Simulation summary

Calculations on S on O's site near the interface of amorphous HfO2 on monolayer MoS2 (1.2 Å into the amorphous HfO2 from interface 1, at a site bonded to 3 Hf) with HSE06+D3(BJ) (remark: one site in one model) yield a net spin magnetic moment in charge state +3 of 1 μB, a shortest bond length of the S atom, to O, charge state +3 of 1.607 angstrom, an IAO atomic charge of S for the defect in charge state +3 of 0.42 e and a largest Hirshfeld atomic magnetic moment, on S, in charge state +3 of 0.58 μB.